According to GAM, a (0001) slab of hexagonal RuRh3 intermetallic in P6_3/mmc (4.3 Å film) has an electron work function of 5.0 eV. At the TM level, a neutral Au vacancy in Rb3K2AuBi2 in R-3m (32-atom cell) shows a total magnetic moment per cell of 0.998 μB and a maximum atom-resolved spin moment of 0.170 μB. According to PET-OMat-S (machine-learned potential), a neutral Zn vacancy (4-fold site) in Zn2GeSiN4 in Pm (32-atom cell, from the pure elements) has a defect formation enthalpy ΔH_f of 4.0 eV. According to r²SCAN, a (11-20) slab of trigonal Ru3Co2Ni intermetallic in P3m1 (6.6 Å film) (remark: doubtful) has an electron work function of 4.4 eV. According to r2SCAN+rVV10, Ag substituting for In in YCo2In in Pmma (1 in 8) has an electronic density of states near the Fermi level (within about 0.4 eV) of 0.652 states/eV per atom, a spin polarisation in the vicinity of the Fermi level of -30.05 % and a maximum atom-resolved spin moment of 1.936 μB. At the GGA-PBEsol level, a Vac_O× center in monoclinic silver palladium oxide (Ag2PdO2) in C2/m (35-atom cell, from the pure elements) shows a defect formation enthalpy ΔH_f of 1.5 eV. According to PET-MAD-S 1.6 (machine-learned potential), the (010) surface of PdGaF6 in P-1 (11.2 Å film) has a surface energy σ of 0.4 J/m^2. At the r²SCAN level, an ultrathin sheet of GeRhTe3 shows a calculated largest spacing between adjacent energy levels near the Fermi level of 0.808 eV and a calculated occupied-unoccupied gap of 0.808 eV. According to LDA, the orthorhombic HgAg2GeSe2Te2 (110) surface in Fmm2 (15.3 Å film) (remark: doubtful: it includes the strain energy of another functional's geometry) has a surface energy σ of 0.4 J/m^2. At the r2SCAN+rVV10 level, a Pb_Al center in monoclinic ordered YIn0.5Al0.5N2 in Pm (1 in 4) shows a substitution energy E_sub of 3.5 eV. According to r2SCAN+SOC, a (110) slab of cubic MgYPdAu intermetallic in F-43m (11.9 Å film) has an electronic density of states near the Fermi level (within about 0.2 eV) of 0.563 states/eV per atom. According to r²SCAN, a (001) slab of tetragonal Mg2Sc2Co intermetallic in I4/mmm (10.0 Å film) has an electronic density of states near the Fermi level (within about 0.2 eV) of 0.445 states/eV per atom, a spin polarisation in the vicinity of the Fermi level of 64.32 % and a maximum atom-resolved spin moment of 1.468 μB. At the SG4 level, an I_S center (site 2 of 4) in trigonal ordered In0.875Ga0.125Se0.5S0.5 in P3m1 (1 in 12) (remark: doubtful: it includes the strain energy of another functional's geometry) shows a substitution energy E_sub of 1.2 eV. At the EAM (force field) level, Ti4FeNi in P4/mmm shows a Hill-averaged shear modulus G_H of 37.28 GPa, a Young's modulus (Voigt–Reuss–Hill average) of 101.5 GPa, an elastic stiffness c11 of 141.1 GPa, an elastic stiffness c12 of 115.0 GPa, an elastic stiffness c13 of 116.6 GPa and an elastic stiffness c33 of 126.8 GPa. According to r²SCAN, a Vac_Ta× center (3-fold site) in monoclinic tantalum iridium carbide (Ta4IrC2) in P2_1/m (28-atom cell, from the pure elements) has a defect formation enthalpy ΔH_f of 3.7 eV. According to r2SCAN+SOC, N substituting for S in Y2TeS in P63/mmc (1 in 8) has a substitution energy E_sub of 1.5 eV.